DFT results

Formula, Symmetry, System, Method, Result
Cr2Hf3Si4Ti, Amm2, +2% uniaxial strain parallel to [100], MS1, density of states within about 0.2 eV of the Fermi level 0.469 states/eV per atom
HgSc4Zr, P4/mmm, -, PBEsol, volume 22.5 Å³/atom
Cu2Ni3Sn2, C2/m, at 9 GPa, TM, density of states within about 0.2 eV of the Fermi level 0.565 states/eV per atom
AgBaO4P, P-42c, -, PBEsol, onset of strong absorption (10 per μm) 5.436 eV; reflectance at 589 nm 8.067 %; refractive index at 589 nm 1.793; extinction coefficient at 589 nm 0.000; refractive index at 193 nm 2.143; extinction coefficient at 193 nm 0.594